Computed values

tetragonal Ga1 Pt1 Ti4 [No. 97], +2.4% equibiaxial strain in (110), other strain components zero / SevenNet-l3i5 (machine-learned potential) / ΔE vs. the undeformed cell 11.50 meV atom⁻¹ / mean in-plane stress (negative in compression) 4.114 GPa
Ti2Pt6B [Fm-3m] / r²SCAN / lattice constant a 8.097 Å / crystal density 15.98 g/cc / nearest-neighbor distance averaged over all atoms 2.265 Å
In3AlAs4 [P2/m], on the lattice of In3AlSb4 / PBEsol (remark: doubtful: a control may not isolate what it is meant to, or may not be quite as described) / nearest-neighbor distance averaged over all atoms 2.767 Å
cubic Kr [No. 229] / HSE06+D3 / calculated E_g^dir 8.642 eV / total energy with respect to the face-centered cubic phase 3.76 meV atom⁻¹ [measured: Kr (solid, Fm-3m): band gap 11.7 eV (20 K, optical absorption)]